{"compound": "potassium lanthanum sulfide (KLaS2)", "space_group": "R-3m, No. 166", "system": "N_{S} center", "method": "r²SCAN+rVV10 with HSE06 band edges", "emission width at 300 K (electron capture at charge 0) [eV]": 0.44}
{"compound": "K3Cd2SbO6", "space_group": "C2/m, No. 12", "system": "V_{O} center, atomic position 4i: 0.27, 0, 0.69", "method": "r²SCAN with HSE06 band edges", "remark": "further charges may be stable", "emission width at 300 K (hole capture at charge +1) [eV]": 0.61}
{"compound": "Ba3Al(BO3)3", "space_group": "R-3", "system": "interstitial O", "method": "r²SCAN with HSE06 band edges", "emission width at 300 K (electron capture at charge -1) [eV]": 0.90}
{"compound": "Sr2Hf3O8", "space_group": "C2/m, No. 12", "system": "N_{O} center, atomic position 4i: 0.1, 0, 0.41", "method": "r²SCAN with HSE06 band edges", "emission width at 300 K (electron capture at charge 0) [eV]": 0.70}